Computed values

## BaPt2P3 (space group P21/c, monoclinic), substitutional Pd on the Pt site (Pd_{Pt}) (site 1 of 3), sublattice concentration 1/8
TPSSh results
theoretical largest gap near E_F: 0.495 eV
theoretical energy separation between the highest filled and lowest empty states: 0.495 eV

## InGaB2As4 (space group P1, triclinic), neutral Ga antisite on the In site (Ga_{In}), pure-element reservoirs, 32-atom supercell
r2SCAN results
formation energy: -0.57 eV

## Sc2AgGa (110) (space group P4/mmm, tetragonal), 4.7 Å slab
r2SCAN results
surface energy: 1.25 J/m²

## Zr2TiSnS2Se6 (space group P1)
rVV10 results
mean atomic volume: 25.2 Å^3/atom

## YSc2S3 (11-20) (space group P-3m1, trigonal), 3.7 Å slab
HSE12s results
remark: doubtful: it includes the strain energy of another functional's geometry
surface energy: 1.08 J/m²

## NbW2ReSe8 (space group Imm2), neutral Re-on-W antisite, 24-atom cell, from the pure elements
r²SCAN+D3(BJ) results
formation energy: 1.45 eV

## Pb2SnS3 (space group Pmmn, orthorhombic)
MACE-MPA-0 (machine-learned potential) results
mean atomic volume: 26.7 Å^3/atom

## Ag2Al2S3Se (space group C2, monoclinic), substitutional Na on the Ag site (Na_{Ag}), sublattice concentration 1/8
HSE06 results
theoretical largest gap near E_F: 2.999 eV
theoretical energy separation between the highest filled and lowest empty states: 2.999 eV